Simulation summary

Q: What does optB86b-vdW give for tsumoite (bismuth monotelluride)?
A: The ρ is 8.05 g/cc, the energy relative to competing phases is 4 meV/atom and the DOS at E$_{F}$ is 0.03 per eV per atom.
As measured, BiTe (P-3m1) has a density of 8.16 g/cm³ (tsumoite, hexagonal).

Task: estimate the DFT (r2SCAN) result for YCoGa (Pnma) (no spin).
Answer: ρ 6.89 g/cc, atomization energy per atom 4.31 eV/atom and DOS at E$_{F}$ 0.67 per eV per atom

Q: What does rev-vdW-DF2 give for GeS2 (Ibam)?
A: The ρ is 2.93 g/cc and the energy relative to competing phases is 41 meV/atom.
As measured, GeS2 (orthorhombic, Fdd2) has a density of 3.01 g/cm³.

Q: What does HSE06+D3 give for ZnSiBi$_{2}$ (#122)?
A: The ρ is 7.29 g/cc and the energy relative to competing phases is 253 meV/atom.

Task: estimate the r²SCAN+rVV10 result for Y$_{4}$Sr$_{3}$O$_{9}$ (#146).
Answer: ρ 4.95 g/cc, energy relative to competing phases 88 meV/atom and atomization energy per atom 6.57 eV/atom

Task: estimate the DFT (r2SCAN) result for CuTbGe (#186).
Answer: ρ 8.55 g/cc, energy relative to competing phases -60 meV/atom and DOS at E$_{F}$ 0.22 per eV per atom

Task: estimate the r²SCAN+U result for Mo$_{2}$MgLa$_{4}$O$_{12}$ (#2).
Answer: ρ 6.17 g/cc and energy relative to competing phases 47 meV/atom

Task: estimate the DFT (r2SCAN) result for Ga$_{6}$Ca$_{5}$O$_{14}$ (#36).
Answer: ρ 4.13 g/cc, energy relative to competing phases 2 meV/atom and atomization energy per atom 5.28 eV/atom